Within r²SCAN, Y₂ScPt₂ (#148) is found to have a bulk modulus B_0 of 83 GPa. LiTi2N3 (Immm) was studied in PBEsol, where its bulk modulus B_0 equals 219 GPa.